DFT results

Compound  Symmetry  Theory  Bulk modulus [GPa]
Tl2CdGeTe4  I-42m  r2SCAN meta-GGA  23